DFT results

| Compound | Case | Functional | Remark | Ground-state Bader charge of W [e] | Bader charge of W with the core hole (hole charge included) [e] | Increase in the adsorbate's Bader electron population with the core hole (an overestimate of the charge transfer) |
|---|---|---|---|---|---|---|
| pristine tungsten (110) substrate | W atom (in C4O4W; bonded to 4 C, and to 2 W of the surface) of the adsorbed product of the step W(CO)5* → W(CO)4* + CO* (earlier: W(CO)6 dissociates at its bond to CO), surface concentration Γ = 0.88 nm⁻² | r2SCAN on r2SCAN+rVV10 geometries | the product may have lower forms | 1.24 | 0.79 | 1.12 |